DFT results

Crystal, Space group, Case, Theory, WF [eV]
CaIr2Sn2(110) surface, "P4/nmm, tetragonal", 4.4 Å thick layer, r2SCAN, 3.84